Relaxed structures from a DFT study of an ordered monolayer of the sulfonic acid C12H26O3S (R-SO3H → RSO3* + H*, R = dodecyl, H* on a surface anion) on bare monoclinic ZrO2(001)

They can include metastable forms, forms that only their symmetry keeps from distorting, and reference structures, such as a clean host or a free molecule. Many lattices were held, and may come from another functional. Learned potentials proposed many of the starting structures, and made any amorphous part.

A slab (12 C, 26 H, 19 O, 1 S and 8 Zr atoms), relaxed in rev-vdW-DF2 with the first 6 atoms held:
66
Lattice="5.1277 0 0 0 5.2321 0 0 0 48" pbc="T T F"
O 4.068 3.734 1
O 1.314 1.067 1.239
Zr 2.827 5.001 1.896
Zr 0.121 2.426 2.085
O 1.55 3.726 2.686
O 3.697 1.302 2.989
O 3.973 3.986 3.599
O 0.923 1.586 4.002
Zr 2.516 2.824 4.503
Zr 4.817 0.212 4.838
O 1.265 4.188 5.337
O 3.251 1.304 5.771
O 3.653 3.876 6.214
O 0.482 0.968 6.731
Zr 2.116 4.978 7.174
Zr 4.389 2.391 7.516
O 0.899 3.563 7.99
O 2.82 1.315 8.429
O 3.248 3.978 8.896
O 0.002 1.641 9.426
Zr 1.715 2.701 9.844
Zr 3.923 0.217 10.225
O 0.589 4.309 10.703
O 2.259 1.048 10.914
H 1.23 5.031 11.017
O 3.152 3.562 11.516
O 4.563 1.598 12.109
S 3.835 2.773 12.665
H 1.788 1.693 12.966
O 4.666 3.649 13.458
C 2.474 2.199 13.66
H 1.985 3.116 14.026
H 3.581 0.478 14.377
H 1.112 0.074 14.584
C 2.91 1.257 14.78
C 1.667 0.596 15.386
H 3.476 1.81 15.552
H 0.98 1.375 15.768
H 2.715 4.088 16.143
H 0.24 3.606 16.19
C 1.986 4.839 16.507
C 0.735 4.132 17.03
H 2.49 0.135 17.34
H 0.006 4.891 17.377
H 4.403 1.903 17.835
H 1.748 2.39 17.828
C 1.014 3.147 18.164
C 4.882 2.448 18.673
H 4.145 3.21 18.994
H 1.498 3.683 19.004
H 3.389 0.251 19.485
H 0.741 0.708 19.506
C 0.01 1.476 19.825
C 3.864 0.796 20.325
H 3.133 1.569 20.631
H 0.489 2.018 20.664
H 2.314 3.883 21.144
H 4.804 4.27 21.173
C 4.092 5.059 21.485
C 2.802 4.41 21.986
H 4.582 0.362 22.322
H 2.095 5.201 22.296
H 3.718 2.626 22.847
C 3.026 3.434 23.14
H 2.083 2.966 23.466
H 3.465 3.947 24.011

A slab (12 C, 26 H, 19 O, 1 S and 8 Zr atoms), relaxed in rev-vdW-DF2 with the first 6 atoms held:
66
Lattice="5.1277 0 0 0 5.2321 0 0 0 48" pbc="T T F"
O 4.068 3.734 1
O 1.314 1.067 1.239
Zr 2.827 5.001 1.896
Zr 0.121 2.426 2.085
O 1.55 3.726 2.686
O 3.697 1.302 2.989
O 3.972 3.984 3.6
O 0.924 1.587 4
Zr 2.512 2.828 4.506
Zr 4.819 0.212 4.836
O 1.267 4.192 5.338
O 3.251 1.304 5.772
O 3.652 3.877 6.221
O 0.485 0.973 6.72
Zr 2.121 4.993 7.179
Zr 4.378 2.378 7.514
O 0.899 3.565 7.99
O 2.829 1.315 8.432
O 3.254 3.974 8.905
O 0.05 1.58 9.398
Zr 1.689 2.761 9.839
Zr 4.065 0.134 10.233
O 0.56 4.231 10.649
H 1.539 0.222 10.973
O 2.234 0.962 10.951
O 3.148 3.47 11.524
O 4.554 1.506 12.09
S 3.842 2.689 12.66
H 1.79 1.63 13.007
O 4.697 3.552 13.44
C 2.503 2.117 13.686
H 2.037 3.036 14.076
H 3.622 0.384 14.355
H 1.164 5.199 14.599
C 2.958 1.156 14.782
C 1.726 0.485 15.399
H 3.537 1.697 15.553
H 1.04 1.258 15.796
H 2.796 3.98 16.134
H 0.324 3.477 16.196
C 2.063 4.722 16.508
C 0.821 4.003 17.036
H 2.57 0.016 17.342
H 0.089 4.754 17.391
H 4.514 1.755 17.834
H 1.855 2.267 17.821
C 1.114 3.015 18.164
C 4.992 2.299 18.674
H 4.249 3.051 19.004
H 1.597 3.552 19.004
H 3.534 0.072 19.481
H 0.877 0.566 19.489
C 0.138 1.322 19.817
C 4.005 0.621 20.321
H 3.264 1.38 20.637
H 0.616 1.865 20.657
H 2.502 3.671 21.149
H 4.983 4.109 21.153
C 4.259 4.883 21.475
C 2.987 4.207 21.987
H 4.748 0.191 22.31
H 2.267 4.984 22.305
H 3.949 2.443 22.837
C 3.244 3.236 23.138
H 2.315 2.749 23.475
H 3.683 3.758 24.004

A slab (12 C, 26 H, 19 O, 1 S and 8 Zr atoms), relaxed in rev-vdW-DF2 with the first 6 atoms held:
66
Lattice="5.1277 0 0 0 5.2321 0 0 0 48" pbc="T T F"
O 4.068 3.734 1
O 1.314 1.067 1.239
Zr 2.827 5.001 1.896
Zr 0.121 2.426 2.085
O 1.55 3.726 2.686
O 3.697 1.302 2.989
O 3.972 3.986 3.6
O 0.924 1.586 4.001
Zr 2.514 2.824 4.504
Zr 4.815 0.212 4.838
O 1.263 4.186 5.339
O 3.252 1.305 5.77
O 3.652 3.879 6.217
O 0.485 0.97 6.727
Zr 2.114 4.977 7.177
Zr 4.391 2.391 7.514
O 0.9 3.564 7.994
O 2.828 1.309 8.427
O 3.248 3.965 8.909
O 0.014 1.635 9.415
Zr 1.718 2.698 9.853
Zr 3.934 0.218 10.222
O 0.615 4.329 10.697
O 2.262 1.044 10.908
H 1.268 5.082 10.945
O 3.192 3.55 11.56
O 4.575 1.542 12.07
S 3.749 2.632 12.682
H 0.409 4.13 12.886
O 2.692 2.191 13.562
C 4.914 3.597 13.618
H 0.423 2.831 14.089
H 3.579 5.229 14.169
H 0.858 0.641 14.522
C 4.293 4.536 14.645
C 0.307 0.085 15.304
H 3.733 3.954 15.398
H 1.038 4.601 15.727
H 4.253 1.767 16.003
H 1.588 2.345 16.173
C 4.997 1.052 16.403
C 1.066 1.804 16.988
H 4.478 0.495 17.209
H 1.802 1.069 17.368
H 5.108 3.524 17.739
H 2.444 4.053 17.824
C 0.717 2.784 18.106
C 1.948 3.507 18.652
H 0.213 2.241 18.93
H 2.686 2.757 18.997
H 0.915 0.004 19.451
H 3.386 0.498 19.48
C 1.649 4.481 19.791
C 2.902 5.182 20.314
H 1.159 3.936 20.622
H 3.638 4.421 20.638
H 1.913 1.692 21.137
H 4.393 2.136 21.165
C 2.634 0.918 21.465
C 3.899 1.594 21.994
H 2.136 0.377 22.294
H 4.618 0.819 22.317
H 2.919 3.349 22.843
C 3.623 2.557 23.148
H 4.546 3.046 23.5
H 3.175 2.028 24.005

A slab (12 C, 26 H, 19 O, 1 S and 8 Zr atoms), relaxed in rev-vdW-DF2 with the first 6 atoms held:
66
Lattice="5.1277 0 0 0 5.2321 0 0 0 48" pbc="T T F"
O 4.068 3.734 1
O 1.314 1.067 1.239
Zr 2.827 5.001 1.896
Zr 0.121 2.426 2.085
O 1.55 3.726 2.686
O 3.697 1.302 2.989
O 3.973 3.986 3.598
O 0.923 1.586 4.002
Zr 2.516 2.823 4.503
Zr 4.817 0.211 4.838
O 1.265 4.187 5.337
O 3.251 1.302 5.771
O 3.653 3.875 6.213
O 0.482 0.966 6.73
Zr 2.116 4.975 7.174
Zr 4.389 2.389 7.515
O 0.899 3.56 7.989
O 2.821 1.311 8.429
O 3.248 3.974 8.896
O 0.004 1.637 9.424
Zr 1.715 2.697 9.844
Zr 3.924 0.214 10.224
O 0.59 4.307 10.7
O 2.262 1.046 10.915
H 1.232 5.028 11.016
O 3.153 3.563 11.515
O 4.572 1.602 12.103
S 3.843 2.776 12.662
H 1.805 1.683 12.968
O 4.673 3.654 13.453
C 2.488 2.194 13.66
H 1.994 3.108 14.028
H 3.621 0.489 14.375
H 1.161 0.042 14.573
C 2.937 1.256 14.778
C 1.704 0.572 15.379
H 3.49 1.816 15.553
H 1.001 1.339 15.759
H 2.783 4.086 16.139
H 0.317 3.554 16.173
C 2.037 4.821 16.499
C 0.798 4.09 17.016
H 2.526 0.127 17.336
H 0.053 4.833 17.36
H 4.503 1.838 17.812
H 1.841 2.367 17.818
C 1.091 3.11 18.151
C 4.97 2.388 18.654
H 4.219 3.136 18.975
H 1.562 3.655 18.993
H 3.509 0.164 19.452
H 0.853 0.66 19.484
C 0.109 1.415 19.803
C 3.972 0.713 20.296
H 3.228 1.474 20.602
H 0.577 1.962 20.646
H 2.452 3.773 21.106
H 4.934 4.199 21.142
C 4.21 4.976 21.453
C 2.928 4.308 21.95
H 4.69 0.284 22.294
H 2.208 5.088 22.258
H 3.868 2.538 22.816
C 3.163 3.336 23.105
H 2.226 2.854 23.427
H 3.59 3.855 23.978

A slab (24 C, 52 H, 54 O, 2 S and 24 Zr atoms), relaxed in rev-vdW-DF2 with the first 18 atoms held:
156
Lattice="-10.2553 5.2321 0 -5.1277 -5.2321 0 0 0 48" pbc="T T F"
O -11.315 -1.499 1
O -6.187 -1.498 1
O -11.315 3.734 1
O -14.069 1.067 1.239
O -8.942 1.067 1.239
O -3.814 1.067 1.239
Zr -12.556 -0.231 1.896
Zr -7.429 -0.231 1.896
Zr -2.301 -0.231 1.896
Zr -5.007 -2.806 2.085
Zr -10.134 2.426 2.085
Zr -5.007 2.426 2.085
O -8.705 -1.506 2.686
O -3.577 -1.506 2.686
O -8.705 3.726 2.686
O -6.558 -3.93 2.989
O -11.686 1.302 2.989
O -6.558 1.302 2.989
O -11.426 -1.246 3.632
O -6.292 -1.246 3.584
O -11.408 3.973 3.595
O -4.172 -3.682 3.962
O -9.313 1.551 3.983
O -4.191 1.574 3.966
Zr -7.748 -2.408 4.494
Zr -2.616 -2.41 4.502
Zr -7.751 2.811 4.532
Zr -5.412 -5.029 4.819
Zr -5.455 0.233 4.817
Zr -10.562 0.215 4.854
O -3.89 -1.05 5.332
O -9.048 -1.109 5.419
O -9.036 4.104 5.428
O -6.966 -3.933 5.725
O -12.107 1.303 5.767
O -7.006 1.297 5.765
O -1.494 -1.357 6.2
O -6.62 -1.343 6.157
O -11.749 -1.349 6.287
O -4.561 -4.184 6.629
O -4.599 1.083 6.65
O -9.702 1.062 6.709
Zr -3.018 -0.215 7.129
Zr -8.132 -0.263 7.182
Zr -13.281 -0.237 7.215
Zr -5.833 -2.821 7.454
Zr -10.984 2.411 7.516
Zr -5.799 2.424 7.588
O -4.292 -1.529 8.002
O -9.409 -1.516 8.232
O -9.599 3.878 8.219
O -7.428 -3.875 8.324
O -12.498 1.312 8.398
O -7.37 1.277 8.436
O -6.929 -1.339 8.754
O -1.916 -1.273 8.842
O -12.186 -1.254 8.978
O -5.002 -3.66 9.286
O -4.929 1.514 9.354
O -10.149 1.551 9.414
Zr -8.352 -2.689 9.791
Zr -3.538 -2.273 9.888
Zr -8.456 2.642 9.916
Zr -0.58 -0.182 9.989
Zr -6.267 0.114 10.144
Zr -11.625 0.426 10.233
O -4.727 -1.012 10.821
O -7.166 -4.127 10.943
O -13.17 1.323 10.926
O -9.363 4.123 10.888
O -7.75 -1.158 11.099
O -7.365 1.52 11.103
O -1.81 -1.525 11.468
O -10.973 -1.126 11.535
H -2.445 0.832 11.789
O -4.457 2.167 11.933
H -8.116 -0.946 11.993
O -10.806 1.674 12.119
S -10.228 -1.903 12.599
S -11.456 2.907 12.64
H -3.784 -1.072 13.09
H -13.417 1.684 13.089
H -6.969 2.059 13.198
O -9.288 -1.053 13.319
H -12.823 -0.81 13.447
O -10.604 3.748 13.443
C -12.856 2.444 13.652
C -6.339 2.776 13.75
C -3.465 -1.581 14.015
H -5.985 -0.426 14.067
H -5.236 -2.805 14.213
C -12.264 -1.264 14.285
H -12.395 1.973 14.538
H -5.769 2.254 14.538
H -2.876 -0.861 14.612
H -11.57 -0.5 14.68
C -4.712 -2.015 14.787
H -14.514 0.002 14.899
C -5.68 -0.86 15.039
H -8.788 2.753 14.956
H -8.227 0.3 15.152
H -7.45 -2.08 15.255
C -8.138 3.548 15.363
H -5.154 -0.054 15.591
H -4.422 -2.477 15.751
C -6.921 -1.288 15.82
C -14.14 -0.508 15.803
H -1.271 0.619 15.905
C -7.889 -0.144 16.106
H -10.739 3.482 16.126
H -7.605 3.114 16.231
H -10.51 0.951 16.319
H -9.647 -1.378 16.369
H -13.53 0.231 16.357
C -10.217 4.306 16.647
H -7.356 0.656 16.657
H -6.606 -1.751 16.777
C -9.105 -0.584 16.92
C -0.953 0.213 16.886
H -3.513 1.309 16.903
H -2.674 -1.065 17.162
C -10.063 0.558 17.255
H -5.576 -4.185 17.41
H -9.881 3.892 17.618
C -2.186 -0.216 17.68
H -9.49 1.399 17.687
H -12.529 1.753 17.68
H -11.761 -0.674 17.793
H -8.761 -1.054 17.863
C -3.209 0.9 17.887
H -5.785 1.986 17.932
H -4.933 -0.389 18.102
C -11.171 0.156 18.227
H -7.859 -3.491 18.427
C -12.109 1.303 18.602
H -1.869 -0.609 18.666
C -4.449 0.441 18.654
C -5.475 1.545 18.901
H -4.38 -2.76 18.961
H -13.825 0.065 19.033
H -8.042 2.658 18.993
H -10.712 -0.253 19.148
H -7.196 0.251 19.074
H -11.526 2.11 19.087
C -13.256 0.878 19.52
H -4.999 2.37 19.467
H -4.137 0.013 19.626
C -6.713 1.059 19.655
C -3.945 -3.206 19.871
C -7.723 2.172 19.93
H -3.412 -2.402 20.405
H -12.838 0.442 20.446
H -8.626 1.791 20.434
H -4.776 -3.542 20.51
H -6.398 0.599 20.61
H -7.285 2.956 20.57

A slab (24 C, 52 H, 54 O, 2 S and 24 Zr atoms), relaxed in rev-vdW-DF2 with the first 18 atoms held:
156
Lattice="-10.2553 5.2321 0 -5.1277 -5.2321 0 0 0 48" pbc="T T F"
O -11.315 -1.499 1
O -6.187 -1.498 1
O -11.315 3.734 1
O -14.069 1.067 1.239
O -8.942 1.067 1.239
O -3.814 1.067 1.239
Zr -12.556 -0.231 1.896
Zr -7.429 -0.231 1.896
Zr -2.301 -0.231 1.896
Zr -5.007 -2.806 2.085
Zr -10.134 2.426 2.085
Zr -5.007 2.426 2.085
O -8.705 -1.506 2.686
O -3.577 -1.506 2.686
O -8.705 3.726 2.686
O -6.558 -3.93 2.989
O -11.686 1.302 2.989
O -6.558 1.302 2.989
O -11.422 -1.243 3.614
O -6.29 -1.245 3.578
O -11.411 3.972 3.611
O -4.187 1.573 3.949
O -4.178 -3.678 3.984
O -9.318 1.554 3.989
Zr -7.75 -2.403 4.485
Zr -2.615 -2.412 4.522
Zr -7.74 2.803 4.515
Zr -5.414 -5.035 4.826
Zr -5.444 0.236 4.812
Zr -10.577 0.219 4.857
O -3.886 -1.049 5.331
O -9.039 -1.084 5.395
O -9.037 4.091 5.416
O -6.958 -3.928 5.709
O -12.136 1.287 5.792
O -7.007 1.294 5.778
O -6.615 -1.342 6.143
O -11.738 -1.36 6.228
O -1.506 -1.374 6.251
O -4.573 1.107 6.597
O -4.592 -4.239 6.683
O -9.74 1.053 6.734
Zr -3.003 -0.164 7.123
Zr -13.294 -0.315 7.196
Zr -8.143 -0.254 7.17
Zr -5.802 -2.781 7.432
Zr -11.036 2.361 7.588
Zr -5.832 2.419 7.58
O -4.262 -1.485 7.99
O -9.397 -1.528 8.194
O -9.609 3.788 8.224
O -7.353 -3.86 8.303
O -12.621 1.269 8.428
O -7.424 1.277 8.452
O -6.903 -1.319 8.728
O -12.143 -1.366 8.868
O -1.863 -1.258 8.978
O -4.869 1.453 9.231
O -4.98 -3.544 9.364
O -10.251 1.476 9.491
Zr -8.339 -2.645 9.741
Zr -3.554 -2.157 9.911
Zr -0.461 -0.09 9.993
Zr -8.521 2.588 9.966
Zr -6.22 0.149 10.11
Zr -11.894 0.354 10.207
O -13.941 -0.644 10.559
O -7.222 -4.129 10.851
O -4.659 -0.878 10.89
O -7.219 1.605 11.048
O -7.676 -1.125 11.076
O -12.797 1.831 11.107
O -9.655 -2.781 11.62
O -11.057 -0.793 11.811
H -2.34 0.894 11.773
H -8.021 -0.962 11.985
O -0.897 -0.866 11.956
O -9.68 2.401 12.001
S -10.222 -1.794 12.575
S -10.303 3.457 12.849
H -5.442 0.59 13.105
H -12.218 2.182 13.121
H -7.136 2.431 13.118
O -9.206 -1.119 13.373
C -6.185 2.539 13.658
O -9.384 4.193 13.684
C -11.542 2.662 13.847
H -6.405 -1.513 13.981
C -5.6 1.175 14.027
H -1.823 -1.738 14.334
H -10.192 1.052 14.392
H -12.502 0.185 14.477
H -4.608 1.292 14.5
H -6.314 3.201 14.527
H -7.59 0.552 14.617
H -7.355 -3.694 14.915
C -10.98 1.668 14.86
C -6.254 -1.093 14.994
C -6.547 0.409 14.957
H -5.189 -1.267 15.242
C -12.116 0.757 15.34
H -12.967 1.374 15.683
H -10.518 2.208 15.705
H -8.196 -1.528 15.819
C -7.052 -3.353 15.926
H -7.981 3.48 15.867
C -7.144 -1.828 15.993
H -3.155 -0.674 15.989
H -6.489 0.83 15.978
H -6.001 -3.679 16.051
H -10.788 -0.743 16.17
C -11.714 -0.203 16.459
C -12.817 -1.212 16.788
H -3.845 1.575 16.867
H -6.895 -1.493 17.02
C -2.803 -0.312 16.975
C -2.802 1.216 16.986
H -13.727 -0.668 17.1
H -1.767 -0.69 17.089
H -8.578 1.435 17.132
H -4.114 -2.8 17.156
H -11.447 0.37 17.368
H -6.338 2.529 17.579
C -7.295 3.011 17.866
H -7.608 -3.666 17.987
H -4.716 -0.491 17.959
C -3.748 -2.415 18.127
C -3.688 -0.889 18.08
C -8.348 1.927 18.097
H -9.114 -0.732 18.272
H -12.982 2.408 18.255
H -5.161 -4.858 18.36
H -9.295 2.396 18.432
H -6.946 0.435 18.791
H -7.087 3.539 18.816
H -5.662 -2.499 19.113
H -3.333 -0.51 19.058
C -7.919 0.862 19.108
C -4.653 -2.931 19.247
C -4.756 -4.454 19.303
C -8.934 -0.272 19.263
H -4.521 2.288 19.342
H -14.022 0.316 19.463
H -9.908 0.146 19.585
H -7.505 -1.747 19.936
H -5.417 -4.786 20.119
H -7.734 1.335 20.092
H -4.286 -2.545 20.216
C -8.494 -1.357 20.246
C -9.477 -2.525 20.351
H -10.459 -2.147 20.692
H -2.899 1.195 20.955
H -8.342 -0.912 21.248
H -4.585 0.766 21.332
C -3.869 1.602 21.289
H -8.859 -3.251 22.315

A slab (24 C, 52 H, 54 O, 2 S and 24 Zr atoms), relaxed in rev-vdW-DF2 with the first 18 atoms held:
156
Lattice="-10.2553 5.2321 0 -5.1277 -5.2321 0 0 0 48" pbc="T T F"
O -11.315 -1.499 1
O -6.187 -1.498 1
O -11.315 3.734 1
O -14.069 1.067 1.239
O -8.942 1.067 1.239
O -3.814 1.067 1.239
Zr -12.556 -0.231 1.896
Zr -7.429 -0.231 1.896
Zr -2.301 -0.231 1.896
Zr -5.007 -2.806 2.085
Zr -10.134 2.426 2.085
Zr -5.007 2.426 2.085
O -8.705 -1.506 2.686
O -3.577 -1.506 2.686
O -8.705 3.726 2.686
O -6.558 -3.93 2.989
O -11.686 1.302 2.989
O -6.558 1.302 2.989
O -11.421 -1.259 3.611
O -6.286 -1.244 3.608
O -11.414 3.989 3.606
O -4.205 -3.642 3.999
O -9.31 1.567 3.963
O -4.192 1.574 3.989
Zr -7.742 -2.409 4.508
Zr -2.63 -2.39 4.508
Zr -7.754 2.825 4.518
Zr -5.443 -5.008 4.842
Zr -10.567 0.223 4.811
Zr -5.437 0.223 4.841
O -9.022 -1.081 5.356
O -3.874 -1.038 5.358
O -9.002 4.189 5.351
O -12.116 1.321 5.748
O -6.994 -3.911 5.781
O -6.987 1.317 5.778
O -6.613 -1.342 6.232
O -1.485 -1.327 6.221
O -11.747 -1.337 6.268
O -9.711 1.045 6.605
O -4.626 -4.234 6.722
O -4.611 1.019 6.719
Zr -8.168 -0.25 7.16
Zr -13.286 -0.244 7.204
Zr -3.009 -0.236 7.206
Zr -10.972 2.393 7.447
Zr -5.851 -2.827 7.538
Zr -5.863 2.39 7.545
O -4.204 -1.658 8.017
O -9.381 3.593 8
O -9.451 -1.55 8.073
O -12.503 1.332 8.397
O -7.405 1.269 8.445
O -7.359 -3.955 8.464
O -7.054 -1.275 8.876
O -12.177 -1.308 9.025
O -1.832 -1.27 8.959
O -10.032 1.43 9.184
O -5.041 -3.59 9.444
O -5.025 1.564 9.384
Zr -3.324 -2.552 9.874
Zr -8.614 -2.413 9.936
Zr -8.603 2.695 9.881
Zr -6.311 0.212 10.13
Zr -11.22 0.169 10.157
Zr -1.199 0.289 10.242
O -4.465 -0.873 10.66
O -9.554 4.409 10.696
O -9.862 -1.142 10.85
H -14.009 -0.078 10.902
O -12.887 1.036 10.919
H -3.844 -0.143 10.985
O -2.819 1.161 10.994
O -7.442 1.552 11.052
O -7.041 -1.5 11.488
O -1.883 -1.628 11.605
O -10.374 1.857 11.713
O -5.602 -3.44 12.107
S -11.214 2.79 12.541
S -6.318 -2.25 12.638
H -11.8 -0.207 12.859
H -8.59 -2.747 13.101
H -13.288 1.791 13.155
O -5.475 -1.342 13.378
O -10.444 3.665 13.388
H -2.277 0.352 13.511
C -12.282 1.777 13.595
C -7.673 -2.765 13.709
C -11.794 0.347 13.815
H -7.632 2.932 13.81
H -10.752 0.335 14.179
C -2.321 1.094 14.323
H -7.724 -1.959 14.459
H -13.777 -0.158 14.515
H -12.285 2.342 14.539
H -3.45 -1.323 14.696
H -6.475 -4.179 14.842
C -12.729 -0.373 14.794
H -8.564 0.774 14.846
H -4.429 0.924 14.807
C -7.419 3.34 14.817
H -6.366 3.081 15.044
C -3.451 0.721 15.286
C -3.382 -0.761 15.641
H -9.384 3.025 15.632
H -4.533 -3.248 15.727
H -12.583 0.04 15.811
C -8.351 2.688 15.839
C -8.327 1.159 15.858
H -9.621 -1.37 16.031
H -5.468 -0.972 16.15
H -2.392 -0.989 16.084
H -7.305 0.798 16.089
H -3.403 1.348 16.194
C -4.485 -1.263 16.568
H -10.334 0.965 16.634
C -4.431 -2.782 16.727
H -0.372 -0.115 16.802
C -9.316 0.601 16.883
H -8.103 3.065 16.851
C -9.35 -0.922 17.007
H -3.428 -3.075 17.095
H -8.337 -1.299 17.249
H -6.5 -3.086 17.29
H -5.59 1.862 17.299
H -4.407 -0.777 17.558
C -5.492 -3.36 17.661
C -5.395 -4.879 17.801
H -11.343 -0.985 17.833
H -9.085 1.035 17.876
H -11.554 3.009 17.889
C -10.34 -1.384 18.079
H -14.636 0.083 18.153
C -5.312 2.334 18.261
H -2.32 0.032 18.404
H -4.317 1.925 18.527
H -6.737 -0.075 18.579
H -5.4 -2.892 18.661
C -1.304 -0.239 18.753
C -11.459 3.475 18.89
H -10.061 -0.92 19.045
H -12.518 0.879 18.951
H -7.317 2.352 19.063
C -6.329 1.933 19.332
H -10.447 3.204 19.251
H -3.261 -2.075 19.465
C -6.447 0.421 19.52
H -5.486 -0.016 19.839
H -1.191 0.228 19.751
C -12.51 2.877 19.826
C -12.409 1.356 19.939
H -7.201 0.163 20.282
H -11.427 1.053 20.341
H -6.05 2.407 20.291
H -13.186 0.941 20.6
H -2.152 -1.898 20.827
